Computed values

Crystal	System	Functional	Remark	Bader atomic charge on the reacting Ti centre at the saddle point [e]	Bader atomic charge on the reacting O centre at the saddle point [e]	Bader atomic charge on the reacting Zr centre at the saddle point [e]	Bader atomic charge on the reacting N centre at the saddle point [e]
adsorbate-free anatase TiO$_{2}$(101)	reaction Zr(NMe2)4 → Zr(NMe2)3* + NMe2* (dissociative adsorption), 1.16 nm² supercell	r²SCAN+rVV10	crowded by its periodic images; the saddle covers only a later part of the step; charges from the smooth valence density	2.30	-1.24	2.45	-1.25